Calculated properties

| Formula | Space group | Method | Remark | Bulk elastic modulus [GPa] |
|---|---|---|---|---|
| YNi3Zn2 | P6/mmm, no. 191 | DFT (PBEsol) | - | 138 |
| GaB4P4Sb | I-4, no. 82 | PET-OMAD-S (machine-learned potential) | - | 131 |
| FeZn5 | R32, no. 155 | DFT (PBEsol) | not the ground state | 104 |
| LaLuSbTe | R3m, no. 160 | MACE-MPA-0 (machine-learned potential) | - | 56 |